Calculated properties

- trigonal Ba3CaFe2O9 (P-3m1), neutral antisite Ca on the Fe sublattice, 30-site supercell: r2SCAN-L (remark: doubtful: the moment doesn't fit the electron count, so bands are partly filled on this k-mesh) net spin moment of the cell 2.243 μB, largest spin moment on one atom 2.220 μB